DFT results

| compound | case | theory | remark | quadrupole interaction constant C_Q of the ⁷¹Ga nucleus [MHz] |
|---|---|---|---|---|
| low-density amorphous structure of InGaZnO4 at 4.75 grams per cubic centimetre | Ga atom (bonded to 4 O at 1.81 to 1.89 Å) (the 2nd highest in coupling of 4 such), pristine structure from quench run 8 | HSE06 on r²SCAN geometries | such values missed their lab check; a learned potential made the glass | 13.9 |